Computed values

compound  symmetry  case  method  remark  result
loss of one N atom from adsorbed CH3N to the Mo(110) surface, leaving CH3* and N*  -  -  rev-vdW-DF2  not checked against measurements  energy change of the surface reaction, each species adsorbed on its own -0.49 eV
TiN  Fm-3m  free-standing 0.45 nm thick (110) film, 3 atomic layers, 300 K, current along [1-10], by projection on atomic spheres  r²SCAN  -  G_layer/G_total (ballistic, layer 1 from the top, Ti/N) 41.1 %; G_layer/G_total (ballistic, layer 2 from the top, Ti/N) 17.7 %